First-principles data

According to r²SCAN, Ti<sub>2</sub>Ni<sub>2</sub>SiGe (P2<sub>1</sub>/m, no. 11) (pressurized to 8 GPa) has a lattice constant a of 6.086 Å, a lattice constant b of 3.627 Å, a lattice constant c of 6.955 Å, a density of 6.788 g/cm³ and a mean distance to the nearest neighbour of 2.373 Å.

In experiments on unstrained As (metallic, trigonal, R-3m), the density is 5.727 g/cm³. In experiments on unstrained As (α (A7), R-3m), a = 3.76, c = 10.55 Å (hexagonal axes). According to r²SCAN+D3(BJ), gray As (biaxially strained by +2.4% in the (0001) plane) has a lattice constant a of 3.849 Å, a lattice constant c of 10.20 Å, a density of 5.703 g/cm³, a mean distance to the nearest neighbour of 2.546 Å, a shortest distance from As to its first shell of neighbours of 2.546 Å and a longest distance from As to its first shell of neighbours of 2.546 Å.

At the r²SCAN level, ordered Sn<sub>0.25</sub>Ge<sub>0.75</sub>Te (Pmmm, no. 47) shows a lattice constant a of 4.287 Å, a lattice constant b of 6.087 Å, a lattice constant c of 8.598 Å, a density of 6.269 g/cm³ and a mean distance to the nearest neighbour of 3.003 Å.

According to r²SCAN, Pb<sub>4</sub>SnS<sub>3</sub>Se<sub>2</sub> (I4/mmm, no. 139) (biaxially strained by +1.2% in the (110) plane) has a lattice constant a of 4.289 Å, a lattice constant c of 30.50 Å, a density of 7.115 g/cm³, a mean distance to the nearest neighbour of 2.979 Å, a shortest distance from Sn to its first shell of neighbours of 3.001 Å and a longest distance from Sn to its first shell of neighbours of 3.055 Å.

According to HSE06, CdZrF<sub>6</sub> (cadmium zirconium fluoride) (P-31c, no. 163) (biaxially strained by -0.5% in the (0001) plane) has a lattice constant a of 5.562 Å, a lattice constant c of 10.23 Å, a density of 3.847 g/cm³, a mean distance to the nearest neighbour of 2.042 Å, a shortest distance from Cd to its first shell of neighbours of 2.244 Å and a longest distance from Cd to its first shell of neighbours of 2.244 Å.

According to PBEsol, Mn2Co3Al (Cmmm) (-1% uniaxial strain along [001]) has a lattice constant a of 3.967 Å, a lattice constant b of 11.91 Å, a lattice constant c of 2.813 Å, a density of 7.838 g/cm³, a mean distance to the nearest neighbour of 2.419 Å and a shortest distance from Al to its first shell of neighbours of 2.432 Å.

At the r²SCAN level, Mg<sub>4</sub>ZrAg<sub>5</sub> intermetallic (P4/mmm, no. 123) (biaxially strained by -0.5% in the (110) plane) shows a lattice constant a of 3.171 Å, a lattice constant c of 18.08 Å, a density of 6.647 g/cm³, a mean distance to the nearest neighbour of 2.854 Å, a shortest distance from Ag to its first shell of neighbours of 2.835 Å and a longest distance from Ag to its first shell of neighbours of 3.519 Å.

As measured, Sr2TiO4 (I4/mmm) has a = 3.884, c = 12.6 Å (K2MgF4 type) and a density of 4.7 g/cm³. According to PBEsol, Ruddlesden-Popper Sr<sub>2</sub>TiO<sub>4</sub> (I4/mmm, no. 139) has a lattice constant a of 3.876 Å, a lattice constant c of 12.52 Å, a density of 5.069 g/cm³, a mean distance to the nearest neighbour of 2.100 Å, a shortest distance from Sr to its first shell of neighbours of 2.459 Å and a longest distance from Sr to its first shell of neighbours of 2.746 Å.

At the r²SCAN level, Ga<sub>5</sub>Al<sub>2</sub>P<sub>4</sub>Sb<sub>3</sub> (R3m, no. 160) (biaxially strained by +1.2% in the (10-10) plane) shows a lattice constant a of 4.060 Å, a lattice constant c of 70.98 Å, a density of 4.342 g/cm³, a mean distance to the nearest neighbour of 2.448 Å, a shortest distance from Sb to its first shell of neighbours of 2.581 Å and a longest distance from Sb to its first shell of neighbours of 2.684 Å.

At the HSE06 level, CuGaSi2O6 (R3) (at 5 GPa) shows a lattice constant a of 4.718 Å, a lattice constant c of 13.52 Å, a density of 5.458 g/cm³, a mean distance to the nearest neighbour of 1.795 Å, a shortest distance from Ga to its first shell of neighbours of 1.926 Å and a longest distance from Ga to its first shell of neighbours of 2.110 Å.

According to r²SCAN+rVV10, W2V2STe7 (P3m1) (-1% biaxial strain in the (0001) plane) has a lattice constant a of 3.481 Å, a lattice constant c of 27.95 Å, a density of 7.896 g/cm³, a mean distance to the nearest neighbour of 2.657 Å, a shortest distance from Te to its first shell of neighbours of 2.677 Å and a longest distance from Te to its first shell of neighbours of 2.733 Å.

At the HSE06+D3 level, CH<sub>4</sub>N<sub>2</sub>Se (P2<sub>1</sub>2<sub>1</sub>2, no. 18) (pressurized to 3 GPa) shows a lattice constant a of 3.749 Å, a lattice constant b of 7.710 Å, a lattice constant c of 5.547 Å, a density of 2.549 g/cm³, a mean distance to the nearest neighbour of 1.157 Å and a shortest distance from H to its first shell of neighbours of 1.014 Å.